First-principles data

We ran transition-state theory on rev-vdW-DF2//r2SCAN+rVV10 on MoCl5 adsorbed on a full inhibitor layer of 2,2,6,6-tetramethyl-3,5-heptanedione (enol) (bound by Hthd + OH* → C11H19O2* + H2O; 1.4 per nm²) on a-SiO2 with an OH site density of 4.1 sites/nm² (A = 1.45 nm² per cell) (remark: not checked against measurements; one patch of a glass that a learned potential made; the reference layer relaxed to a lower form; the slab has a lower form; with estimated vibrations) and found that its 250 °C rate constant for desorption as the intact molecule, as log10(k/s⁻¹) is 12.3.